Be₂Hg₂STe₃ [Pmm2] (under biaxial strain of -3% in the (001) plane) was studied in vdW-DF2 (remark: without LO-TO splitting), where its highest-frequency Γ mode without LO–TO splitting equals 458 cm^-1.
FrAg3S2 [P-3m1] was studied in PBEsol, where its single-crystal elastic constant C13 equals 9.37 GPa, its single-crystal elastic constant C33 equals 10.06 GPa, its single-crystal elastic constant C44 equals 9.52 GPa, its VRH Poisson's ratio equals 0.257, its polycrystalline P-wave velocity equals 2.047 km s⁻¹ and its speed of sound (shear waves, polycrystal) equals 1.170 km s⁻¹.
Pb5Te3SSe [Cm] was studied in PBEsol, where its cell volume per atom equals 30.7 Å³/atom.
BaPt₄O₈ [R-3m] was studied in PBEsol+SOC (remark: doubtful: a missing or small moment may come from starting with too little spin, or none), where its theoretical bandgap equals 0.00 eV.